First-principles data

Q: What does SevenNet-0 (machine-learned potential) give for Ba$_2$HfOS$_3$ (Immm) (biaxial ε$_∥$ = -1%, (001) plane)?
A: The total energy per atom referenced to zero strain is 2.825 meV per atom and the half-trace of the in-plane stress tensor (compression negative) is -1.901 GPa.

Q: What does vdW-DF2 give for In$_5$Ga$_2$PSb$_6$ (R3m) (biaxial ε$_∥$ = -2%, (0001) plane)?
A: The total energy per atom referenced to zero strain is 6.551 meV per atom and the half-trace of the in-plane stress tensor (compression negative) is -1.469 GPa.

Q: What does DFT (PBEsol) give for ScZnGaO4 (R3m) (-1.2% biaxial strain in the (0001) plane)?
A: The total energy per atom referenced to zero strain is 3.326 meV per atom and the half-trace of the in-plane stress tensor (compression negative) is -3.777 GPa.

Q: What does DFT (PBEsol) give for CaFe$_2$Si$_2$ (I4/mmm) (-2% [001] uniaxial strain)?
A: The total energy per atom referenced to zero strain is 1.751 meV per atom and the uniaxial stress (+ tensile, − compressive) is -1.446 GPa.

Q: What does DFT (r2SCAN) give for ordered W$_{0.75}$Mo$_{0.25}$O$_3$ (Pmm2) ((010) biaxial strain, ε$_∥$ = +1%, ε$_⊥$ = 0)?
A: The total energy per atom referenced to zero strain is 2.485 meV per atom and the half-trace of the in-plane stress tensor (compression negative) is 3.189 GPa.

Q: What does MACE-MPA-0 (machine-learned potential) give for L12 Ni$_3$Fe (Pm$\bar{3}$m) (biaxial ε$_∥$ = +3%, (111) plane)?
A: The total energy per atom referenced to zero strain is 23.93 meV per atom and the half-trace of the in-plane stress tensor (compression negative) is 10.67 GPa.

Task: estimate the PET-OMat-S (machine-learned potential) result for Fe3Ir2Ni5 (P3m1) (+3% uniaxial strain along [0001]).
Answer: total energy per atom referenced to zero strain 9.230 meV per atom and uniaxial stress (+ tensile, − compressive) 8.075 GPa

Task: estimate the DFT (PBEsol) result for V$_3$W$_5$ (Im$\bar{3}$m) (-1.2% [111] uniaxial strain) (remark: doubtful).
Answer: total energy per atom referenced to zero strain 2.166 meV per atom

Task: estimate the r2SCAN+D3(BJ) result for Sn$_2$PtS$_6$ (C2/m) (biaxial ε$_∥$ = -0.5%, (001) plane).
Answer: total energy per atom referenced to zero strain 0.348 meV per atom and half-trace of the in-plane stress tensor (compression negative) -0.459 GPa

Task: estimate the MACE-MPA-0 (machine-learned potential) result for ordered RuSi$_{0.75}$Ge$_{0.25}$ (R3) (-1.2% [1$\bar{1}$00] uniaxial strain).
Answer: total energy per atom referenced to zero strain 1.724 meV per atom and uniaxial stress (+ tensile, − compressive) -3.467 GPa

Task: estimate the MACE-MPA-0 (machine-learned potential) result for NpSi$_2$ (C2/c) (uniaxial strain ∥ [010]: +3.6%, transverse dimensions constant).
Answer: total energy per atom referenced to zero strain 14.14 meV per atom and uniaxial stress (+ tensile, − compressive) 6.528 GPa

Task: estimate the MACE-MPA-0 (machine-learned potential) result for U2BiN2 (I4/mmm) (+2.4% biaxial strain in the (001) plane).
Answer: total energy per atom referenced to zero strain 12.01 meV per atom and half-trace of the in-plane stress tensor (compression negative) 4.067 GPa

Task: estimate the r2SCAN+D3(BJ) result for C$_8$H$_{10}$N$_2$O$_6$ (P1) (-1.2% [100] uniaxial strain).
Answer: total energy per atom referenced to zero strain 0.069 meV per atom and uniaxial stress (+ tensile, − compressive) -0.191 GPa

Task: estimate the PBEsol+D3 result for Te (P3$_1$21) (under +5.4% shear between [11$\bar{2}$0] and [1$\bar{1}$00]).
Answer: total energy per atom referenced to zero strain 8.880 meV per atom and shear stress σ$_s$ 1.579 GPa

Task: estimate the DFT (r2SCAN) result for CaPt$_2$GaPb (P4/nmm) (biaxial ε$_∥$ = -1.6%, (001) plane) (remark: doubtful).
Answer: total energy per atom referenced to zero strain 2.269 meV per atom

Q: What does DFT (PBEsol) give for Sc$_5$Co$_4$Pd (P4/mmm) (biaxial ε$_∥$ = -2%, (001) plane) (remark: doubtful)?
A: The total energy per atom referenced to zero strain is 8.528 meV per atom.

Q: What does DFT (r2SCAN) give for RbBrCl2 (R-3m) (+2% biaxial strain in the (0001) plane, other dimensions held)?
A: The total energy per atom referenced to zero strain is 1.822 meV per atom and the half-trace of the in-plane stress tensor (compression negative) is 0.591 GPa.

Task: estimate the PET-MAD-S 1.6 (machine-learned potential) result for PdAuCu$_3$ (C2/c) (under +3% shear between [010] and [100]).
Answer: total energy per atom referenced to zero strain 2.204 meV per atom and shear stress σ$_s$ 1.791 GPa

Q: What does DFT (PBEsol) give for trigonal K$_2$GeF$_6$ (biaxial ε$_∥$ = +1.2%, (0001) plane)?
A: The total energy per atom referenced to zero strain is 0.371 meV per atom and the half-trace of the in-plane stress tensor (compression negative) is 0.849 GPa.

Q: What does DFT (PBEsol) give for La$_2$AgAuO$_4$ (P$\bar{1}$) (uniaxial strain ∥ [010]: +2%, transverse dimensions constant)?
A: The total energy per atom referenced to zero strain is 2.570 meV per atom and the uniaxial stress (+ tensile, − compressive) is 2.519 GPa.

Q: What does PET-OMat-S (machine-learned potential) give for InGa$_3$Al$_2$N$_6$ (R3) ((11$\bar{2}$0) biaxial strain, ε$_∥$ = -3%, ε$_⊥$ = 0)?
A: The total energy per atom referenced to zero strain is 28.32 meV per atom and the half-trace of the in-plane stress tensor (compression negative) is -13.42 GPa.

Task: estimate the DFT (PBEsol) result for Ag$_2$In$_2$GaSn$_3$ (C222) ((100) biaxial strain, ε$_∥$ = +2%, ε$_⊥$ = 0) (remark: doubtful: the k-mesh, or the interpolation on it, may be too coarse).
Answer: total energy per atom referenced to zero strain 6.472 meV per atom and half-trace of the in-plane stress tensor (compression negative) 2.209 GPa

Task: estimate the CHGNet 0.3.0 (machine-learned potential) result for Ca$_2$Cu$_6$P$_5$ (I4/mmm) (biaxial ε$_∥$ = -0.8%, (001) plane).
Answer: total energy per atom referenced to zero strain 0.592 meV per atom and half-trace of the in-plane stress tensor (compression negative) -0.760 GPa

Task: estimate the rigid-ion Morse (force field) result for SrSnO$_3$ (Imma) (+2.4% [010] uniaxial strain).
Answer: total energy per atom referenced to zero strain 5.021 meV per atom and uniaxial stress (+ tensile, − compressive) 4.896 GPa

Task: estimate the PET-OMat-S+D3(BJ) (machine-learned potential) result for hexagonal SrNiO3 (P63/mmc) (+3% uniaxial strain along [1-100], other dimensions held).
Answer: total energy per atom referenced to zero strain 5.766 meV per atom and uniaxial stress (+ tensile, − compressive) 4.966 GPa

Q: What does SevenNet-0 (machine-learned potential) give for TiVO$_4$ (Pmc2$_1$) (biaxial ε$_∥$ = +0.75%, (001) plane)?
A: The total energy per atom referenced to zero strain is 0.645 meV per atom and the half-trace of the in-plane stress tensor (compression negative) is 0.834 GPa.

Q: What does PET-OMat-S (machine-learned potential) give for BeMg$_2$SeTe$_2$ (Imm2) ((010) biaxial strain, ε$_∥$ = +2.4%, ε$_⊥$ = 0)?
A: The total energy per atom referenced to zero strain is 9.181 meV per atom and the half-trace of the in-plane stress tensor (compression negative) is 2.086 GPa.

Q: What does EAM (force field) give for Ta3Ni4 (I4/mmm) (-2% uniaxial strain along [100])?
A: The total energy per atom referenced to zero strain is -1.208 meV per atom and the uniaxial stress (+ tensile, − compressive) is 1.459 GPa.

Q: What does PET-OMat-S (machine-learned potential) give for tetragonal InTe (I4/mcm) (+0.8% uniaxial strain along [001])?
A: The total energy per atom referenced to zero strain is 0.264 meV per atom and the uniaxial stress (+ tensile, − compressive) is 0.308 GPa.

Task: estimate the DFT (PBEsol) result for NpAlGa (P6/mmm) (+2.4% biaxial strain in the (0001) plane) (remark: doubtful).
Answer: total energy per atom referenced to zero strain 10.87 meV per atom

Task: estimate the r2SCAN+D3(BJ) result for C$_5$H$_{13}$N$_3$O$_3$ (P$\bar{1}$) ((001) biaxial strain, ε$_∥$ = +2%, ε$_⊥$ = 0).
Answer: total energy per atom referenced to zero strain 1.030 meV per atom and half-trace of the in-plane stress tensor (compression negative) 0.921 GPa

Q: What does SevenNet-l3i5 (machine-learned potential) give for Sr$_2$Cu$_2$ZrSe$_5$ (C2/m) (+3% [010] uniaxial strain)?
A: The total energy per atom referenced to zero strain is 5.265 meV per atom and the uniaxial stress (+ tensile, − compressive) is 2.356 GPa.